Formula, System, Functional, Remark, Magnesium-25 quadrupole coupling constant eQV_zz/h [MHz], Spin-up minus spin-down electron count in the atom's Voronoi cell [electrons]
rock-salt magnesium oxide, "Al_Mg–Va_Mg complex, charge 0, spin 1/2, about Cs symmetry, nucleus: Mg with 6 O at 2.04 to 2.14 Å, 2.14 Å from the atom with the most spin, mean of 2 alike", PBEsol on HSE06 geometries, "HSE06, which gave the structure, may spread the hole too far; its structure isn't quite that of the measured centre", -2.19, -0.003